Formula & System & Theory & Remark & Result \\
\hline
bond scission in Co(CH$_2$CHCH$_2$)(CO)* to give Co(CO)* and CH$_2$CHCH$_2$* on the CoSi(100) slab terminated by Co and Si and precovered with silicon at 12.8 atoms/nm² & in-plane cell area 1.17 nm² & r2SCAN+rVV10//rev-vdW-DF2 & this method puts whole depositions too far uphill; the surface itself rearranges; the slab's lower magnetic state isn't used & ΔE$_{rxn}$ (species adsorbed separately) -0.85 eV \\
B2(a) → 2 B(a) over Mo(110) & - & optB88-vdW//rev-vdW-DF2 & not checked against measurements & ΔE$_{rxn}$ (species adsorbed separately) 0.33 eV \\
α-cristobalite SiO2(101) with 4.9 OCH3 per nm² & reaction OMe* + BuSH → SBu* + MeOH (BuSH = butanethiol), 1.63 nm² cell & rev-vdW-DF2//r2SCAN+rVV10 & not checked against measurements & reaction energy from the separated reactants to the adsorbed products -0.01 eV; ΔE$_r$ for non-interacting reactants going to non-interacting products 0.36 eV; byproduct desorption energy, E$_{des}$ 0.37 eV \\
breakup of surface-bound Si$_3$H$_8$ into an adsorbed SiH$_3$SiH$_2$SiH$_2$ fragment and one hydrogen adatom on the scandium/silicon-terminated (010) face of ScSi (c the shortest axis, b the longest) & - & optB88-vdW//rev-vdW-DF2 & not checked against measurements; the program warned about an electronic state & ΔE$_{rxn}$ (species adsorbed separately) -0.37 eV \\
dissociation of adsorbed cyclo[C(CH$_2$)CHCHCHCH] into cyclo[C(CH)CHCHCHCH]* and H* on Rh(111) & - & r2SCAN+rVV10//rev-vdW-DF2 & not checked against measurements; the slab's lower magnetic state isn't used & ΔE$_{rxn}$ (species adsorbed separately) 0.44 eV \\
surface decomposition of SiHN(CH$_3$)$_2$* to SiN(CH$_3$)$_2$* + H* on the Si termination of tetragonal-phase MoSi$_2$(112) & - & optB88-vdW//rev-vdW-DF2 & not checked against measurements; the surface itself rearranges & ΔE$_{rxn}$ (species adsorbed separately) -0.01 eV \\
*SiCl$_2$F$_2$ → *SiCl$_2$F + *F on NbSi$_2$(10-12) (Si-terminated) & - & RPBE//rev-vdW-DF2 & not checked against measurements & ΔE$_{rxn}$ (species adsorbed separately) 0.04 eV \\
reaction TiCp2* + H* → Ti(Cp)* + CpH* on Al-terminated Al3Ti(110) & - & r2SCAN+rVV10//rev-vdW-DF2 & this method puts whole depositions too far uphill; a bond is so stretched that an adsorbate may be little more than its pieces & ΔE$_{rxn}$ (species adsorbed separately) -0.44 eV \\
amorphous Ta$_2$O$_5$ with 4.7 OH/nm² & reaction [C6H6N]* + MoCl5 → Cl* + [C6H6N]MoCl4 at a full inhibitor layer of aniline (bound by aniline + OH* → C6H6N* + H2O; 3.9 per nm²), less one molecule per cell,, A = 1.27 nm² per cell & HSE06-D3(BJ)//r2SCAN+rVV10 & not checked against measurements; one patch of a glass that a learned potential made; the separated products may be too high; the slab has a lower form & ΔE$_r$ for non-interacting reactants going to non-interacting products -0.23 eV \\
bare Si0.5Ge0.5(100), with buckled dimers (p(2×2)) & etch step Br2(g) → Br (on 1 Ge) + Br (on 1 Si) (Br2 breaking its Br-Br bond), 1.22 nm² cell & RPBE//r2SCAN+rVV10 & not checked against measurements; one random arrangement of the alloy & energy of reaction (infinitely separated reactants to product) -3.41 eV \\
bare TiN(100) & reaction [C2H5O]* + MoOCl4 → Cl* + [C2H5O]MoOCl3 at a full inhibitor layer of ethanol (bound by EtOH → C2H5O* + ½ H2; 6.7 per nm²), less one molecule per cell,, 1.78 nm² cell & optB88-vdW//r2SCAN+rVV10 & not checked against measurements & ΔE$_r$ for non-interacting reactants going to non-interacting products -0.12 eV \\
surface reaction SiOH* → OH* + Si* on the Si-terminated Mo$_3$Si(110) surface & - & r2SCAN+rVV10//rev-vdW-DF2 & not checked against measurements & ΔE$_{rxn}$ (species adsorbed separately) 0.07 eV \\
CHCC(O)CHC(a) → CCHCO(a) + CHC(a) on the iridium (211) surface & - & r2SCAN+rVV10//rev-vdW-DF2 & not checked against measurements & ΔE$_{rxn}$ (species adsorbed separately) -0.88 eV \\
OH-covered m-HfO$_2$(-111) (terminal hydroxyls: 2.3 nm⁻², bridging hydroxyls: 2.3 nm⁻²) & reaction O-H* + Hf(NMe2)4 → O-Hf(NMe2)3* + HNMe2 (Hf(NMe2)4 = tetrakis(dimethylamido)hafnium), A = 1.31 nm² per cell & r2SCAN+rVV10 & not checked against measurements & reaction energy from the separated reactants to the adsorbed products -3.17 eV; ΔE$_r$ for non-interacting reactants going to non-interacting products -2.72 eV; byproduct desorption energy, E$_{des}$ 0.45 eV \\
bare Cu(111) surface & reaction HfCp2Me2 → C12H15Hf* + H* (by C-H scission; HfCp2Me2 = bis(cyclopentadienyl)dimethylhafnium), A = 0.88 nm² per cell & rev-vdW-DF2//r2SCAN+rVV10 & not checked against measurements & ΔE, separated reactants → adsorbed products, annealed surface -0.26 eV \\
reaction Ni(dmap)2* + H* → Ni(dmap)* + Hdmap* on Si-terminated NiSi2(111) & Hdmap: 1-dimethylamino-2-propanol, dmap: 1-dimethylamino-2-propoxide & optB88-vdW//rev-vdW-DF2 & this method puts whole depositions too far uphill & ΔE$_{rxn}$ (species adsorbed separately) -2.17 eV \\